HSE06 on r2SCAN geometries gives the nearest metal to an H on metal at interstitial H (charge -1) in amorphous In-Ga-Zn oxide (In:Ga:Zn = 2:1:1) (remark: such values missed their lab check, which had only other elements; a learned potential made the glass; some sites include a lasting rearrangement of the glass; most sites probably have a lower form) a site-averaged magnitude of C_Q for ¹¹⁵In (10 sites with In in that position) of 255 MHz, a ¹¹⁵In quadrupole coupling e²qQ/h (C_Q), smallest magnitude among 10 sites occupied by In of 154 MHz, a magnitude of the ¹¹⁵In NQCC C_Q, highest of 10 In-occupied sites of 416 MHz, a 1σ dispersion in the magnitude of C_Q (e²qQ/h) for ¹¹⁵In over 10 indium sites of 77 MHz, a size of the quadrupole coupling C_Q of ¹¹⁵In (mean over the 3 sites where it's bonded to 4 O and 1 H) of 270 MHz and a size of the quadrupole coupling C_Q of ¹¹⁵In (mean over the 6 sites where it's bonded to 5 O and 1 H) of 256 MHz.